Simulation summary

Task: estimate the hybrid DFT (HSE06) result for GaAlSb2 in R3m (biaxial ε∥ = -1.2%, (0001) plane).
Answer: calculated Eg 1.13 eV

Task: estimate the DFT (r2SCAN) result for Mg2Zn2SSe3 in P3m1 (+2% uniaxial strain along [11-20]).
Answer: calculated minimum direct band gap 2.079 eV

Task: estimate the WC result for CeAu2Mg in Fm-3m (remark: doubtful).
Answer: Fermi velocity averaged over the Fermi surface 2.088 10⁵ m/s

Q: What does DFT (r2SCAN) give for Sn2CSi5 in Cmm2?
A: The lowest zone-centre optic mode frequency (negative when imaginary) is 86.16 cm^-1.

Q: What does hybrid DFT (HSE06) give for WVN2 in P-6 (remark: doubtful: it includes the strain energy of another functional's geometry)?
A: The E_f is -0.74 eV atom⁻¹.

Q: What does vdW-DF3-opt1 give for TaNb2S2Se4 in P3m1?
A: The E_f is -0.96 eV atom⁻¹.

Task: estimate the hybrid DFT (HSE06) result for BaSr3SbBr5 in Imm2 (ε_biax = -2.4% in the (010) plane, all other strains zero).
Answer: calculated minimum direct band gap 1.957 eV

Task: estimate the DFT (r2SCAN) result for Ta3Te in Pm-3n.
Answer: density of electronic states g(E) within roughly 0.2 eV on either side of the Fermi level 0.490 states/eV per atom, modulus of rigidity (Hill average) 91.63 GPa, Young's modulus (Voigt–Reuss–Hill average) 237.0 GPa, C11 341.5 GPa, C12 116.1 GPa and C44 79.78 GPa